HSE06 run on In2TeS2 (R-3m) finished: calculated band gap = 0.00 eV
r2SCANh run on Y₈PdIn₇O₂₄ (P1̄) finished: volume = 12.8 Å³ per atom
r2SCAN+rVV10 run on ScHfP₂ (P4/nmm) finished: volume = 18.1 Å³ per atom
r²SCAN run on Ni₂₆Pt₄Au₂GaGe₃₀B (Pm), (001) surface, spin polarization neglected finished: surface energy = 1.32 J/m²
r²SCAN run on Hf₂WC₃ (P6₃/mmc) finished: net magnetic moment = 0.00 μB per atom
HSE06 run on Na₁₂Mg₂In₈Ge₂Se₅S₁₉ (Pm) finished: calculated band gap with spin-orbit coupling = 0.80 eV
r2SCAN+rVV10 run on Er₃CoI₃ (P2₁/m), (201̄) surface, spin polarization neglected finished: surface energy = 0.28 J/m²
r²SCAN run on MnFeCo3Si (P3m1) finished: largest atomic moment = 3.22 μB, magnetisation = 1.75 T, size of the spin polarisation at Fermi level = 100 %, lead of parallel spins over the best other order = 131 meV per magnetic atom
HSE06 run on α-sodium hydroxide (Cmcm) finished: calculated band gap = 4.92 eV
the study of adsorption in HSE06+D4 (starting from r2SCAN+rVV10's structures) run on rutile tin dioxide (P4₂/mnm), (100) surface finished: adsorption energy of CO by HSE06+D4 = -0.55 eV
r²SCAN run on Zr8Zn24H (P4/mmm) finished: calculated band gap = 0.00 eV
HSE06 run on LiBiOTe (P4/nmm) finished: calculated least direct gap = 1.38 eV, calculated band gap with spin-orbit coupling = 0.78 eV, density = 7.44 g/cm³, energy above competing phases = 190 meV/atom
r2SCAN+rVV10 run on Ag₂CdSiTe₂Se₂ (C2) finished: net magnetic moment = 0.00 μB per atom
r²SCAN run on MgAl₂SiP₄ (I4̄2m) finished: shear modulus = 45 GPa, Young's modulus = 115 GPa
r²SCAN run on Rb4BaCaH8 (Pmna) finished: volume = 24.1 Å³ per atom
r²SCAN run on α-vanadyl sulfate, (001) surface finished: surface energy = 0.15 J/m²
r2SCAN+rVV10 run on Rh₂BiSb (Amm2) finished: net magnetic moment = 0.00 μB per atom
r²SCAN run on CaZr₂C₂O (P4/nmm), (001) surface finished: surface energy = 0.62 J/m²
r²SCAN run on B2 IrAl (Pm3̄m), (110) surface finished: work function = 5.10 eV
r2SCAN+rVV10 run on Cs₅BC₅ (C222₁), spin polarization neglected finished: density = 2.46 g/cm³, cohesive energy = 4.49 eV/atom, states at Fermi level = 0.488 per eV per atom
r²SCAN run on half-Heusler FeNiSb finished: volume = 16.5 Å³ per atom
r²SCAN run on Hf₄Ta₂TlB₈Bi (C2/c) finished: formation energy = -0.78 eV per atom
r²SCAN run on ThZnAsN (P4/nmm), neutral N vacancy, N-rich chemical potentials finished: formation energy = 3.50 eV
r²SCAN run on MnFe₂Al₃ (Pmmm) finished: density = 5.21 g/cm³, energy above competing phases = 29 meV/atom, cohesive energy = 4.14 eV/atom, states at Fermi level = 0.44 per eV per atom